Relaxed structures from a DFT study of these cases:
- the step along [010] on the (100) surface of W (Im-3m); unreconstructed, one layer high, from the vicinal (901) surface with terraces 14.2 Å wide
- the (901) surface of W (Im-3m); unreconstructed, vicinal to (100)

They can include metastable forms, forms that only their symmetry keeps from distorting, and reference structures, such as a clean host or a free molecule. Many lattices were held, and may come from another functional.

A slab (51 W atoms), relaxed in PBEsol:
51
Lattice="3.1565 0 0 1.5782 14.2917 0 0 0 29.4" pbc="T T F"
W 3.156 7.287 6.188
W 3.156 10.441 6.514
W 3.156 13.538 6.833
W 1.578 2.461 7.189
W 1.578 5.614 7.359
W 1.578 8.726 7.719
W 1.578 11.852 8.071
W 3.156 0.702 8.383
W 3.157 3.835 8.74
W 3.156 6.957 9.137
W 3.156 10.106 9.519
W 3.156 13.244 9.835
W 1.578 2.091 10.173
W 1.578 5.21 10.506
W 1.578 8.358 10.862
W 1.578 11.505 11.217
W 3.156 0.352 11.552
W 3.156 3.486 11.906
W 3.156 6.621 12.263
W 3.156 9.758 12.626
W 3.156 12.898 12.964
W 1.578 1.742 13.301
W 1.578 4.877 13.642
W 1.578 8.012 14.001
W 1.578 11.152 14.354
W 0 0 14.7
W 3.156 3.139 15.046
W 3.156 6.279 15.399
W 3.156 9.415 15.758
W 3.156 12.55 16.099
W 1.578 1.393 16.436
W 1.578 4.534 16.774
W 1.578 7.671 17.137
W 1.578 10.805 17.494
W 1.578 13.94 17.848
W 3.156 2.787 18.183
W 3.156 5.934 18.538
W 3.157 9.081 18.894
W 3.156 12.201 19.227
W 1.578 1.047 19.565
W 1.578 4.185 19.881
W 1.578 7.335 20.263
W 1.578 10.457 20.66
W 1.578 13.589 21.017
W 3.156 2.44 21.329
W 3.157 5.565 21.681
W 3.156 8.677 22.041
W 3.157 11.83 22.211
W 1.578 0.754 22.567
W 1.578 3.85 22.886
W 1.578 7.004 23.212

A slab (37 W atoms), relaxed in PBEsol:
37
Lattice="3.1565 0 0 1.5782 14.2917 0 0 0 24.5" pbc="T T F"
W 3.156 0.688 6.179
W 3.157 3.805 6.505
W 3.156 6.928 6.826
W 3.157 10.127 7.178
W 3.156 13.299 7.354
W 1.578 2.11 7.725
W 1.578 5.236 8.056
W 1.578 8.374 8.366
W 1.578 11.506 8.716
W 3.157 0.334 9.13
W 3.156 3.482 9.517
W 3.156 6.618 9.838
W 3.156 9.761 10.175
W 3.156 12.889 10.507
W 1.578 1.739 10.868
W 1.578 4.884 11.204
W 1.578 8.021 11.527
W 1.578 11.158 11.874
W 0 0 12.25
W 3.156 3.133 12.626
W 3.156 6.271 12.973
W 3.156 9.407 13.296
W 3.156 12.552 13.632
W 1.578 1.402 13.993
W 1.578 4.531 14.325
W 1.578 7.674 14.662
W 1.578 10.81 14.983
W 1.578 13.957 15.37
W 3.156 2.786 15.784
W 3.156 5.918 16.134
W 3.156 9.056 16.444
W 3.156 12.182 16.775
W 1.578 0.993 17.146
W 1.578 4.165 17.322
W 1.578 7.364 17.674
W 1.578 10.486 17.995
W 1.578 13.603 18.321
